compound, space group, system, theory, thermopower at room temperature for a doping level of 1e+18 cm⁻³ [uV/K], thermopower at room temperature for a doping level of 1e+19 cm⁻³ [uV/K], thermopower at room temperature for a doping level of 1e+20 cm⁻³ [uV/K]
ordered Mg0.25Cd0.75Te, I-42m, electrons, HSE06 with spin–orbit coupling, -234, -82, -22